Simulation summary

r2SCAN gives CsTi4Ge2Si2Te4 [C222] a bulk elastic modulus of 43 GPa. r2SCAN predicts that InGaAl5Sb6As [P1] has a bulk elastic modulus of 56 GPa.